First-principles data

(2×1)-reconstructed Ge(100) surface with each dimer atom capped by a single H, band of the antisymmetric C-H stretch of CH3 bonded to N (one mode per cell) at the reacting site after the step Ge-H* + Hf(NEtMe)4 → Ge-NEtMe* + HfH(NEtMe)3, A_cell = 1.3 nm² by r2SCAN+rVV10 (remark: not checked against measurements; the product may have lower forms) => infrared intensity (per cell, field normal to the surface) 4.3 km/mol
α-cristobalite SiO2(101) with 4.9 single silanols per nm², band of the bend of OH bonded to Si (mixed with the Si-O stretch of OH bonded to Si; motion of the slab's own bonds; 3 modes per cell) at the reacting site before the step O-HfBr3* + H2O → O-HfBr2(OH)* + HBr (earlier: HfBr4 binds at O-H and loses Br as HBr), 1.6 nm² cell by PBEsol (remark: not checked against measurements; less sure, as it couples to atoms that were held) => infrared intensity (per cell, field normal to the surface) 170 km/mol
β-Si3N4(0001) with 6.0 OH and 6.0 NH per nm², band of the bend of OH bonded to Si (2 modes per cell) at the reacting site before the step O-H* + SiMe3(NMe2) → O-SiMe3* + HNMe2, 1.5 nm² cell by rev-vdW-DF2 (remark: not checked against measurements) => infrared intensity (per cell, field normal to the surface) 51 km/mol
OH-terminated amorphous InGaZnO4 (6.9 OH nm⁻²), band of the bend of OH bonded to Ga (the higher in wavenumber of 2 such; one mode per cell) at the reacting site before the step O-GaMe2* + H2O → O-GaMe(OH)* + CH4 (earlier: GaMe3 binds at O-H and loses Me as CH4), A_cell = 1.2 nm² by rev-vdW-DF2 (remark: not checked against measurements; one small patch, and a learned potential made the glass) => infrared intensity (per cell, field normal to the surface) 9.5 km/mol
Mo(110) (clean), band of the bend of SiH bonded to three Mo (the lower in wavenumber of 2 such; 2 modes per cell) at the reacting site after the step Si2H6 → SiH3* + SiH3*, A_cell = 1.1 nm² by r2SCAN+rVV10 (remark: not checked against measurements; the product may have lower forms) => infrared intensity (per cell, field normal to the surface) 0.1 km/mol
H/Si0.5Ge0.5(100)-(2×1) with two H per dimer (one on each atom), band of the umbrella of CH3 bonded to Si (3 modes per cell) at the reacting site after the step Si-H* + SiMe3(NMe2) → Si-SiMe3* + HNMe2, A_cell = 1.2 nm² by PBEsol (remark: not checked against measurements; one random arrangement of the alloy; the product may have lower forms) => infrared intensity (per cell, field normal to the surface) 5.2 km/mol
Al(111) (clean), band of the antisymmetric C-H stretch of CH3 bonded to Al (2 modes per cell) at the reacting site after the step SiMe3* → SiMe2* + Me* (earlier: SiMe3(NMe2) dissociates at its bond to NMe2), A_cell = 1.1 nm² by r2SCAN+rVV10 (remark: not checked against measurements; the product may have lower forms) => infrared intensity (per cell, field normal to the surface) 1.2 km/mol
AlN(10-10) passivated with one NH2 group on every outermost Al and one H atom on every outermost N, band of the rock of NH2 bonded to Al (2 modes per cell) at the reacting site before the step N-H* + Hf(NEtMe)4 → N-Hf(NEtMe)3* + HNEtMe, A_cell = 0.9 nm² by r2SCAN+rVV10 (remark: not checked against measurements; less sure, as it couples to atoms that were held) => infrared intensity (per cell, field normal to the surface) 5.2 km/mol